Simulation summary

beta-Si3N4, neutral N self-interstitial (N_i), 28-atom cell, Si-rich by SevenNet-l3i5 (machine-learned potential) -> formation energy 6.73 eV